hexagonal AgCu₃InBi [No. 187] was studied in r2SCAN meta-GGA, where its density of states within about 0.2 eV of the Fermi energy equals 0.313 states/eV per atom.